First-principles data

(010) orthorhombic In4AsP3 surface in Amm2, #38 by DFT-r2SCAN -> surface energy 0.68 J/m2
(210) orthorhombic Rb2Te3 surface in Pnma, #62 by DFT-r2SCAN -> surface energy 0.18 J/m2
(01-12) rhombohedral NiGe(BO3)2 surface in R-3, #148 by r2SCAN+U -> surface energy 1.17 J/m2
Pr2Rh2Cu in Cmce, (130) surface by DFT-PBEsol -> surface energy 1.34 J/m2
(0001) trigonal KNaSO4 surface in P3m1, #156 by r2SCAN+rVV10 -> surface energy 0.52 J/m2
(110) cubic Sc2OsZn surface in Fm-3m, #225 by r2SCAN+rVV10 -> surface energy 1.92 J/m2
(011) orthorhombic Cs2Rb2O surface in Pbam, #55 by r2SCAN+rVV10 (remark: perhaps lowered by a distortion) -> surface energy 0.09 J/m2
BaMg5Sb4 in P-3m1, (10-12) surface by r2SCAN+rVV10 -> surface energy 0.49 J/m2
NiWO4 in P2/c, (120) surface by r2SCAN+U -> surface energy 1.03 J/m2
(121) orthorhombic calcium zirconate surface in Pnma, #62 by r2SCAN+rVV10 -> surface energy 1.57 J/m2
monoclinic aluminum telluride (Al2Te3) in Cc, #9, (111) surface by r2SCAN+rVV10 (remark: may be polar) -> surface energy 0.52 J/m2
monoclinic silver sulfite (Ag2SO3) in P2_1/c, #14, (012) surface by r2SCAN+rVV10 -> surface energy 0.55 J/m2
(101) tetragonal LiBa2In7 surface in P-4m2, #115 by r2SCAN+rVV10 -> surface energy 0.78 J/m2
(001) orthorhombic ZrMnSi2 surface in Immm, #71 by DFT-PBEsol -> surface energy 2.31 J/m2
BaCdAsF in P4/nmm, (101) surface by r2SCAN+rVV10 -> surface energy 0.77 J/m2
(120) orthorhombic Cu2MnSiS4 surface in Pmn2_1, #31 by DFT-r2SCAN -> surface energy 0.33 J/m2
(01-12) rhombohedral Pb3CdSe4 surface in R-3m, #166 by r2SCAN+rVV10 -> surface energy 0.54 J/m2
(100) cubic antiperovskite La3AlN surface by DFT-r2SCAN -> surface energy 0.87 J/m2
(210) cubic IrIn surface in Pm-3m, #221 by DFT-r2SCAN -> surface energy 1.38 J/m2
(213) tetragonal Sr2LaAgF8 surface in I4/mmm, #139 by DFT-r2SCAN -> surface energy 0.56 J/m2
ZrMnSi in Pnma, (101) surface by r2SCAN+rVV10 -> surface energy 2.44 J/m2
(013) orthorhombic Ti4Al surface in Imma, #74 by DFT-r2SCAN -> surface energy 1.93 J/m2
(010) triclinic Li4FeSbTe2O12 surface in P1, #1 by DFT-r2SCAN (remark: may be polar) -> surface energy 1.38 J/m2
(100) tetragonal Ba4InBi4 surface in P4_2/nmc, #137 by DFT-r2SCAN -> surface energy 0.44 J/m2